Calculated properties

When La on Hf's site next to Si on Hf's site in monoclinic HfO2 in P21/c (charge 0, spin 1/2, about C1 symmetry, nucleus: Hf with 7 O at 2.01 to 2.27 Å, 2.14 Å from the atom with the most spin) is calculated with hybrid DFT (HSE06) (remark: a lower, rearranged state exists; the isotropic part lacks core polarization), the principal component of A(¹⁷⁷Hf) with the smallest absolute value is -19.0 MHz, the ¹⁷⁷Hf principal hyperfine coupling constant (middle by magnitude) is -20.7 MHz and the largest-magnitude principal value of the ¹⁷⁷Hf hyperfine tensor is -22.2 MHz.